First-principles data

Calculations on the (110) facet of AlPdZr2 in P4/mmm (4.2 Å thin film) with PBEsol yield a work function of 3.81 eV.
Calculations on the (10-10) facet of CuYZn in P-62m (6.1 Å thin film) with PBEsol yield a work function of 3.08 eV.